HSE06 on r2SCAN geometries run on low-density amorphous InGaZnO4 (4.75 g/cm³), Zn atom (bonded to 4 O at 1.90 to 2.00 Å), defect-free, melt-quenched sample 3 (remark: such values missed their lab check; a learned potential made the glass) finished: ⁶⁷Zn quadrupole coupling constant (C_Q) = 27.0 MHz